1. eta-W3Fe3N: DFT (r2SCAN) mean Bader basin volume (W) 14.9 Å³, mean Bader basin volume (Fe) 10.9 Å³, mean Bader basin volume (N) 8.7 Å³
2. HfPt12In3 in P4/mmm: DFT (r2SCAN) mean Bader basin volume (Hf) 11.2 Å³, mean Bader basin volume (Pt) 17.4 Å³, mean Bader basin volume (In) 12.8 Å³
3. SrCaPdSi3 in Fmmm: DFT (r2SCAN) mean Bader basin volume (Sr) 18.5 Å³, mean Bader basin volume (Ca) 14.5 Å³, mean Bader basin volume (Pd) 27.0 Å³, mean Bader basin volume (Si) 24.1 Å³
4. La2Cu2In in Pbam: DFT (r2SCAN) mean Bader basin volume (La) 23.9 Å³, mean Bader basin volume (Cu) 20.7 Å³, mean Bader basin volume (In) 32.6 Å³
5. Sc3Au2 in P4/mbm: DFT (r2SCAN) mean Bader basin volume (Sc) 13.3 Å³, mean Bader basin volume (Au) 32.1 Å³
6. NaNbF6 in R-3: DFT (r2SCAN) mean Bader basin volume (Na) 8.2 Å³, mean Bader basin volume (Nb) 8.5 Å³, mean Bader basin volume (F) 17.5 Å³
7. AgAuTe4 in P2/c: r2SCAN+rVV10 mean Bader basin volume (Ag) 21.5 Å³, mean Bader basin volume (Au) 23.9 Å³, mean Bader basin volume (Te) 31.2 Å³
8. AcPuO4(OH)2 in P-1: r2SCAN+U mean Bader basin volume (Ac) 21.9 Å³, mean Bader basin volume (Pu) 13.4 Å³, mean Bader basin volume (O) 14.6 Å³, mean Bader basin volume (H) 1.7 Å³
9. Ti7Bi3 in C2/m: DFT (r2SCAN) mean Bader basin volume (Ti) 14.9 Å³, mean Bader basin volume (Bi) 30.1 Å³
10. Nb3C2S in P63/mmc: DFT (r2SCAN) mean Bader basin volume (Nb) 11.7 Å³, mean Bader basin volume (C) 11.6 Å³, mean Bader basin volume (S) 17.9 Å³
11. Mo2Al in P-3m1: DFT (r2SCAN) mean Bader basin volume (Mo) 17.9 Å³, mean Bader basin volume (Al) 10.2 Å³
12. LaPt2SbAs in P4/nmm: DFT (r2SCAN) mean Bader basin volume (La) 22.1 Å³, mean Bader basin volume (Pt) 22.8 Å³, mean Bader basin volume (Sb) 21.2 Å³, mean Bader basin volume (As) 18.1 Å³
13. Al4SnSe7 in Pc: r2SCAN+rVV10 mean Bader basin volume (Al) 6.2 Å³, mean Bader basin volume (Sn) 32.1 Å³, mean Bader basin volume (Se) 37.1 Å³
14. Sr4Zn in I4/m: DFT (r2SCAN) mean Bader basin volume (Sr) 39.6 Å³, mean Bader basin volume (Zn) 65.0 Å³
15. CsRbAg2I4 in I222: r2SCAN+rVV10 mean Bader basin volume (Cs) 37.7 Å³, mean Bader basin volume (Rb) 30.0 Å³, mean Bader basin volume (Ag) 27.0 Å³, mean Bader basin volume (I) 50.3 Å³
16. Cs2Ge2S5 in C2/c: r2SCAN+rVV10 mean Bader basin volume (Cs) 38.6 Å³, mean Bader basin volume (Ge) 12.9 Å³, mean Bader basin volume (S) 35.2 Å³
17. Sr4IrGe in C2/c: DFT (r2SCAN) mean Bader basin volume (Sr) 25.9 Å³, mean Bader basin volume (Ir) 41.3 Å³, mean Bader basin volume (Ge) 56.7 Å³
18. BiP5 in P2_1/m: DFT (r2SCAN) mean Bader basin volume (Bi) 25.6 Å³, mean Bader basin volume (P) 21.5 Å³
19. C10H24Br6Ga2P2 in P-1: r2SCAN+rVV10 mean Bader basin volume (Ga) 12.8 Å³, mean Bader basin volume (C) 10.5 Å³, mean Bader basin volume (P) 11.2 Å³, mean Bader basin volume (H) 6.5 Å³, mean Bader basin volume (Br) 40.6 Å³
20. Ag2ScAsSe4 in Imma: DFT (r2SCAN) mean Bader basin volume (Ag) 19.2 Å³, mean Bader basin volume (Sc) 10.9 Å³, mean Bader basin volume (As) 17.7 Å³, mean Bader basin volume (Se) 26.6 Å³
21. K2(OH)Cl in P2_1/m: DFT (r2SCAN) mean Bader basin volume (K) 21.2 Å³, mean Bader basin volume (O) 20.7 Å³, mean Bader basin volume (H) 3.7 Å³, mean Bader basin volume (Cl) 37.7 Å³
22. CrCo4Ni in P4/mmm: DFT (r2SCAN) mean Bader basin volume (Cr) 10.4 Å³, mean Bader basin volume (Co) 10.9 Å³, mean Bader basin volume (Ni) 10.9 Å³
23. Ce3Pt3InSn2 in Amm2: DFT (r2SCAN) mean Bader basin volume (Ce) 20.6 Å³, mean Bader basin volume (Pt) 26.4 Å³, mean Bader basin volume (In) 21.1 Å³, mean Bader basin volume (Sn) 22.9 Å³
24. ZnSnAs2 in P-4m2: r2SCAN+rVV10 mean Bader basin volume (Zn) 16.0 Å³, mean Bader basin volume (Sn) 24.6 Å³, mean Bader basin volume (As) 29.6 Å³